Computed values

formula & space group & case & method & remark & m$_{e}$* [mₑ] \\
\hline
KLiNb$_{2}$S$_{6}$ & R3 & (10$\bar{1}$0)-plane biaxial strain: +3%, cell clamped out of plane & DFT-r2SCAN & doubtful & 1.23 \\
Ba$_{3}$Al$_{2}$O$_{6}$ & I4/mmm & - & AM05 & doubtful & 1.03 \\